Compound & Symmetry & System & Functional & Result \\
\hline
IrPt₄ & I4/m, tetragonal & 193Ir Mössbauer spectrum & DFT (r2SCAN) & quadrupole splitting (QS) at the Ir site 0.00 mm/s; zz component of the Ir electric-field-gradient tensor in its principal axis system -0.028 ×10²¹ V/m²; EFG asymmetry (Ir) 0.00 \\
La₂Ir₂Zn & C2/c, monoclinic & 193Ir Mössbauer spectrum & DFT (r2SCAN) & quadrupole splitting (QS) at the Ir site -6.17 mm/s; zz component of the Ir electric-field-gradient tensor in its principal axis system -35.4 ×10²¹ V/m²; EFG asymmetry (Ir) 0.91 \\
AuZn₁₁In & C2/m, monoclinic & 197Au Mössbauer spectrum & DFT (r2SCAN) & quadrupole splitting (QS) at the Au site -1.81 mm/s; zz component of the Au electric-field-gradient tensor in its principal axis system -15.5 ×10²¹ V/m²; EFG asymmetry (Au) 0.79 \\
Sr₂CoIr & R3m, rhombohedral & 193Ir Mössbauer spectrum & r2SCAN+rVV10 & quadrupole splitting (QS) at the Ir site 0.41 mm/s; zz component of the Ir electric-field-gradient tensor in its principal axis system 2.69 ×10²¹ V/m²; EFG asymmetry (Ir) 0.00 \\